First-principles data

Crystal & System & Method & Ba–C distance to the 4 nearest C neighbors [Å] & Stretching force constant between barium and each of its 4 nearest carbon atoms [eV/Å²] \\
\hline
3C-carborundum & Ba substitutional on Si, net charge: +2, number of unpaired electrons: 4 & r²SCAN & 2.39 & 7.0 \\